Compound	Space group	Functional	Result
rubidium barium bromide (RbBaBr$_3$)	Pnma	HSE06	theoretical energy band gap 5.47 eV
Nb4MnRu3	P4/mmm	r2SCAN	average Bader volume of Nb 13.5 Å^3; average Bader volume of Mn 13.9 Å^3; average Bader volume of Ru 18.4 Å^3